Calculations on CsBaI3 [Cmcm] with r2SCAN+rVV10 yield a ρ_calc of 4.27 g/cm³, an E_compound − E_competing phases of 48 meV/atom and an energy of cohesion of 3.42 eV atom⁻¹. In experiments on CsBaI3 (phase not stated), the density is 4.8 g/cm³ (single crystal, Eu-doped).
With r2SCAN+rVV10, we obtain for the (101) facet of InTe2Se [P2_1/m] a surface energy of 0.34 J/m^2.
With r2SCAN+rVV10, we obtain for ordered Mg0.5Hg0.5Se [Pmn2_1] a ρ_calc of 5.79 g/cm³, an E_compound − E_competing phases of 35 meV/atom and an energy of cohesion of 2.82 eV atom⁻¹.
With r2SCAN meta-GGA, we obtain for HfTiRe [P4/nmm] (remark: the magnetic order is undecided) a maximum atomic magnetic moment μ_max of 0.48 μB, a volume magnetization μ0M of 0.26 T, an abs((N_↑ − N_↓)/(N_↑ + N_↓)) at EF of 37 % and a ferromagnetic stabilization energy relative to the lowest competing magnetic order of 2 meV per magnetic atom.
With r2SCAN meta-GGA, we obtain for V64AgSi31C32 [P-6m2] a total magnetic moment per atom of 0.00 Bohr magnetons per atom.
With HSE06 hybrid DFT, we obtain for K2HgO2 [I4/mmm] a theoretical lowest direct bandgap of 3.71 eV.
With a fit to the RPA's screening (on r2SCAN's bands), we obtain for K2Sn2O3 [I2_13] a range-separation parameter of 1.19 Å⁻¹.
Calculations on Ti5Sb3 [Pnma] with GGA-PBEsol yield a shear modulus G of 50 GPa and an elastic modulus (E) of 132 GPa.
Calculations on bismuth ruthenate [Fd-3m] with GGA-PBEsol yield a total magnetic moment per atom of 0.00 Bohr magnetons per atom.
Calculations on Mg2InN [P63/mmc] with HSE06 hybrid DFT yield a V/N of 17.1 Å3/atom.
Calculations on Ba2Zn2(PO4)2(TeO3) [P2_1/c] with r2SCAN meta-GGA yield a B0 of 54 GPa.
Calculations on the (001) facet of Ti4AlGe7 [I-4m2] with GGA-PBEsol yield a surface energy of 1.39 J/m^2.
Calculations on SrNiGe [Pnma] with r2SCAN meta-GGA yield a heat of formation of -0.55 eV atom⁻¹.
With r2SCAN meta-GGA, we obtain for Pt5Cu4Ge [P4/m] a ρ_calc of 15.81 g/cm³, an E_compound − E_competing phases of 9 meV/atom, an energy of cohesion of 5.04 eV atom⁻¹ and a DOS at EF of 0.36 per eV per atom.
Calculations on the (010) surface of MnV2O5 [Cmcm] with r2SCAN+U+rVV10 yield an E_vac − E_VBM of 6.18 eV.
Calculations on a P substitutional on S in K6ZnS4 [P6_3mc] with r2SCAN+rVV10, against HSE06's band edges yield a depth of the defect's deepest level from the nearer band edge of 1.14 eV, a donor level below the CBM of 1.86 eV and an EA − EV of the dopant of 1.94 eV.
Calculations on chromium(III) oxychloride [Pmmn] with r2SCAN+U+rVV10 (remark: the magnetic order is undecided) yield a maximum atomic magnetic moment μ_max of 2.46 μB, a volume magnetization μ0M of 0.74 T and a ferromagnetic stabilization energy relative to the lowest competing magnetic order of 0.0 meV per magnetic atom.
Calculations on the (221) facet of Lu2Ir3B6 [Cmmm] with r2SCAN meta-GGA yield a surface energy of 2.00 J/m^2.
With r2SCAN meta-GGA, we obtain for HgPb26 [Fm-3m] a V/N of 30.9 Å3/atom.
With HSE06 hybrid DFT, we obtain for MgCdGe2P4 [I-4] a theoretical lowest direct bandgap of 2.18 eV.
Calculations on YNi4Al [Cmmm] with r2SCAN meta-GGA yield an average formation energy E_f for a vacancy set of 1.70 eV.
Calculations on YAP (yttrium orthoaluminate) with r2SCAN+rVV10 yield a m*_DOS,e of 3.42 m0, a DOS effective mass md* for holes of 3.32 m0, a minimum CB to CB+1 separation ΔE_min around the CBM of 0.10 eV, a minimum directional electron effective mass of 1.10 m0, a m*e along the heaviest axis of 4.33 m0 and an energy of the lowest opposite-spin conduction state above the conduction band minimum of 0.00 eV.
Calculations on Nb on Lu's site in Lu6WO12 [R-3] with the study of a defect in HSE06 (with r2SCAN's lattice and size correction) yield a HSE06 donor charge transition level below the conduction band minimum of 0.12 eV and a deepest defect level from the nearest band edge (HSE06) of 1.18 eV.
With r2SCAN meta-GGA, we obtain for CsCl-type HfRh a lowest formation energy of an AB + BA antisite defect pair of 1.90 eV.